Computed values

Formula & Symmetry & Functional & Remark & net magnetic moment μ [μB per atom] \\
\hline
K3Bi2SbSe6 & C2/m & r²SCAN+rVV10 & - & 0.00 \\
RhZn & Pm-3m & r2SCAN meta-GGA & - & 0.00 \\
TiNi3Al2 & P-3m1 & r2SCAN meta-GGA & - & 0.00 \\
Y4Rh3Pt9 & Pm-3n & r2SCAN meta-GGA & - & 0.00 \\
TiTaAuN & R-3m & r2SCAN meta-GGA & - & 0.00 \\
ZnMnTe2 & R3m & HSE06+D3 & - & 0.00 \\
Sb2AsSe & Cm & r²SCAN+D4 & - & 0.00 \\
HgZn15 & P-6m2 & r²SCAN+rVV10 & - & 0.00 \\
Bi4SeS2 & R-3m & r²SCAN+rVV10 & - & 0.00 \\
BaLaPd4GeSi3 & P4/nmm & r2SCAN meta-GGA & - & 0.00 \\
CuNiS4 & P21/c & r2SCAN meta-GGA & - & 0.00 \\
NiPdAl3 & P3m1 & r2SCAN meta-GGA & - & 0.00 \\
MgIn10Se10S6 & Pnnm & r²SCAN+rVV10 & - & 0.00 \\
LaAgO2 & R-3m & HSE06 hybrid DFT & - & 0.00 \\
LiPb3SiS4Br3 & P63 & HSE06 hybrid DFT & - & 0.00 \\
Ba8O(O2)7 & C2/m & HSE06 hybrid DFT & - & 0.00 \\
Fe2IrAl2 & I4/mmm & r2SCAN meta-GGA & - & 0.94 \\
Pb4Ho3InO14 & R-3m & r2SCAN meta-GGA & 4f moments left out & 0.00 \\
CsIn2SbSe2 & P-4m2 & r²SCAN+rVV10 & - & 0.00 \\
TcP2O6 & C2/c & r2SCAN meta-GGA & - & 0.00 \\
Li2Ge2O5 & Ccc2 & r²SCAN+rVV10 & - & 0.00 \\
Hf2Ta2Cu2Ge2Si4SeS & P4/nmm & r2SCAN meta-GGA & - & 0.00 \\
NaBa4SiS4 & C2 & r2SCAN meta-GGA & - & 0.00 \\
SrLaPrCo2ThO8 & Cm & HSE06 hybrid DFT & 4f moments left out & 0.00 \\
ScAl2Te4 & P63mc & rev-vdW-DF2 & - & 0.00 \\
Co3InSnS2 & R-3m & r2SCAN meta-GGA & - & 0.00 \\
La2AlRhO6 & P21/c & r2SCAN meta-GGA & - & 0.00 \\
Pt8Pb & I4/mmm & r2SCAN meta-GGA & - & 0.00 \\
Mo23Rh4Al3 & P4/mmm & r2SCAN meta-GGA & - & 0.00 \\
Sr3LaH9 & P4/mmm & r2SCAN meta-GGA & - & 0.00 \\
TiRh3Al2 & P4/nmm & r2SCAN meta-GGA & - & 0.00 \\
Fe5Si2B & I4/mcm & r2SCAN meta-GGA & - & 0.00 \\